Simulation summary

Calculations on orthorhombic Mn5In (Cmmm, orthorhombic) with MACE-MPA-0 (machine-learned potential) yield a lowest optical phonon at the zone centre (negative if imaginary) of 107.4 cm⁻¹.
Calculations on tetragonal Ga2PAs (P-4m2, tetragonal) with DFT-PBEsol yield a lowest optical phonon at the zone centre (negative if imaginary) of 70.09 cm⁻¹.
With PET-OMat-S (machine-learned potential), we obtain for Ca2LiAuIn4 (Amm2) a lowest optical phonon at the zone centre (negative if imaginary) of 52.39 cm⁻¹.
With DFT-PBEsol, we obtain for cubic W3Ir (Pm-3n, cubic) a lowest optical phonon at the zone centre (negative if imaginary) of 92.52 cm⁻¹.
Calculations on monoclinic TiMoPd4 (C2/m, monoclinic) with MACE-MPA-0 (machine-learned potential) yield a lowest optical phonon at the zone centre (negative if imaginary) of 82.03 cm⁻¹.
With DFT-PBEsol, we obtain for trigonal BaBiPO6 (P312, trigonal) a lowest optical phonon at the zone centre (negative if imaginary) of 93.25 cm⁻¹, a mean electronic relative permittivity of 4.472 and a long-wavelength refractive index (mean over directions) of 2.115.
With SevenNet-0 (machine-learned potential), we obtain for rhombohedral La2YAlO6 (R-3, rhombohedral) a lowest optical phonon at the zone centre (negative if imaginary) of 90.73 cm⁻¹.
With MACE-MPA-0 (machine-learned potential), we obtain for rhombohedral Ni2AgAl4 (R-3m, rhombohedral) a lowest optical phonon at the zone centre (negative if imaginary) of 76.74 cm⁻¹.